{"compound": "antipolar Pbca HfO2 doped with 12.5 cat.% Ce that successively fills adjacent cation planes perpendicular to the b axis of the polar phase", "system": "stress-free, Hf28Ce4O64 cell", "method": "PBEsol", "pseudocubic lattice parameter, shortest axis [angstrom]": 5.056, "intermediate pseudo-cubic cell parameter [angstrom]": 5.099, "pseudocubic long-axis length [angstrom]": 5.250}